{"formula": "LiAgMgBr4", "sg": "Imma, No. 74", "xc": "r²SCAN+rVV10", "zz component of the Mg electric-field-gradient tensor in its principal axis system [×10²¹ V/m²]": -0.68, "magnesium electric field gradient (EFG) asymmetry parameter": 0.47, "magnitude of the Mg quadrupole coupling constant [MHz]": 3.27, "highest-frequency Mg NQR line [MHz]": 0.943}
{"formula": "K3NaOs2O8", "sg": "P-3m1", "xc": "r2SCAN", "Curie–Weiss temperature [K]": -39}
{"formula": "Ca3Pd2Au9", "sg": "Immm, No. 71", "xc": "r2SCAN", "imaginary part of the interband dielectric function at 3 eV": 9.6, "imaginary part of the interband dielectric function at 5 eV": 4.9}
{"formula": "Ag8Au4Bi", "sg": "Pmm2, No. 25", "xc": "r2SCAN", "zz component of the Bi electric-field-gradient tensor in its principal axis system [×10²¹ V/m²]": 18.3, "bismuth electric field gradient (EFG) asymmetry parameter": 0.03, "magnitude of the Bi quadrupole coupling constant [MHz]": 187, "highest-frequency Bi NQR line [MHz]": 31.1}